r2SCAN with HSE06's shift run on amorphous Zr53Ta31Hf16 oxide (remark: a learned potential made the glass) finished: calculated Eg (Tauc) = 4.822 eV, refractive index at 633 nm = 2.174
r2SCAN with HSE06's shift run on melt-quenched amorphous Hf-Zr-Si-Al-O-N (cation ratio Hf:Zr:Si:Al = 45:23:18:14, N/(N+O) = 0.23) (remark: a learned potential made the glass) finished: calculated Eg (Tauc) = 3.904 eV, refractive index at 633 nm = 2.143